First-principles data

We ran r2SCAN meta-GGA on HgBeTe2 (space group Pna21) and found that its refractive indices for light polarised (along a) is 2.941, its refractive indices for light polarised (along b) is 3.084 and its refractive indices for light polarised (along c) is 3.068.
We ran r2SCAN meta-GGA on MgGaAlSe4 (space group I-4) and found that its refractive indices for light polarised (across c) is 2.309 and its refractive indices for light polarised (along c) is 2.361.
When Ba2YScO5 (space group Cmc2_1, No. 36) is calculated with r2SCAN meta-GGA, the refractive indices for light polarised (along a) is 2.004, the refractive indices for light polarised (along b) is 2.005 and the refractive indices for light polarised (along c) is 1.954.
When BiAl(BO3)2 (space group C2, No. 5) is calculated with r2SCAN meta-GGA, the refractive indices for light polarised (along b) is 1.669, the refractive indices for light polarised (at θ = 31° from z and φ = 0° from x) is 1.683 and the refractive indices for light polarised (at θ = 59° from z and φ = 180° from x) is 1.816.
We ran r2SCAN meta-GGA on BiScO3 (space group R3c, No. 161) and found that its refractive indices for light polarised (across c) is 2.354 and its refractive indices for light polarised (along c) is 2.284.
When Se2O2F2 (space group C2, No. 5) is calculated with r²SCAN and r²SCAN+rVV10, the refractive indices for light polarised (at θ = 8° from z and φ = 180° from x) is 1.838, the refractive indices for light polarised (along b) is 1.893 and the refractive indices for light polarised (at θ = 82° from z and φ = 0° from x) is 2.280.
We ran r²SCAN and r²SCAN+rVV10 on WMo2Se4S2 (space group P3m1, No. 156) and found that its refractive indices for light polarised (across c) is 3.828 and its refractive indices for light polarised (along c) is 2.331.
When Zn2Si2As3P (space group C2) is calculated with r2SCAN meta-GGA, the refractive indices for light polarised (along b) is 3.243, the refractive indices for light polarised (at θ = 17° from z and φ = 180° from x) is 3.244 and the refractive indices for light polarised (at θ = 73° from z and φ = 0° from x) is 3.274.
We ran r²SCAN and r²SCAN+rVV10 on Mo3Se2S4 (space group P-6m2, No. 187) and found that its refractive indices for light polarised (across c) is 3.846 and its refractive indices for light polarised (along c) is 2.309.
When LaBiO2S (space group P3m1, No. 156) is calculated with r2SCAN meta-GGA, the refractive indices for light polarised (across c) is 2.565 and the refractive indices for light polarised (along c) is 2.571.
We ran r2SCAN meta-GGA on Sr2BiAlS5 (space group Cmc2_1, No. 36) and found that its refractive indices for light polarised (along a) is 2.529, its refractive indices for light polarised (along b) is 2.405 and its refractive indices for light polarised (along c) is 2.325.
When MgHgTe2 (space group I-42d, No. 122) is calculated with r2SCAN meta-GGA, the refractive indices for light polarised (across c) is 2.754 and the refractive indices for light polarised (along c) is 2.776.
We ran r2SCAN meta-GGA on AuInSe2 (space group I-42m, No. 121) and found that its refractive indices for light polarised (across c) is 2.683 and its refractive indices for light polarised (along c) is 2.526.
When GaPO2S2 (space group C2) is calculated with r2SCAN meta-GGA, the refractive indices for light polarised (at θ = 30° from z and φ = 180° from x) is 1.858, the refractive indices for light polarised (along b) is 1.886 and the refractive indices for light polarised (at θ = 60° from z and φ = 0° from x) is 1.995.
When Cu2ZnTiS4 (space group I-42m, No. 121) is calculated with r2SCAN meta-GGA, the refractive indices for light polarised (across c) is 3.067 and the refractive indices for light polarised (along c) is 3.306.
We ran r2SCAN meta-GGA on TlClO3 (space group R3m) and found that its refractive indices for light polarised (across c) is 1.839 and its refractive indices for light polarised (along c) is 1.707.